[transition-state theory on r2SCAN+rVV10 (no better than guessing on published processes)] unpassivated Ge(100) with a p(2×2) asymmetric-dimer structure compared to a-SiO2 with 4.1 OH sites per square nanometer, initial uptake of SiH3Cl with no inhibitor, gas-phase precursor at a pressure of 10 Pa (remark: this method missed its lab check on sticking probabilities; first steps on ideal surfaces, not a film's selectivity; one patch of a glass that a learned potential made; the limits are for a further step that takes 1 s or no time; the slab has a lower form; this approach missed its lab check on selectivity): log10 relative uptake rate (bare Ge vs. SiO2, 400 °C, lower limit) = 3.2, log10 relative uptake rate (bare Ge vs. SiO2, 500 °C, lower limit) = 1.4, log10 relative uptake rate (bare Ge vs. SiO2, 600 °C, lower limit) = 0.0, upper bound on log10 of the ratio of the uptake rate on bare Ge to that on SiO2 at 400 °C = 4.7, upper bound on log10 of the ratio of the uptake rate on bare Ge to that on SiO2 at 500 °C = 4.1, upper bound on log10 of the ratio of the uptake rate on bare Ge to that on SiO2 at 600 °C = 3.7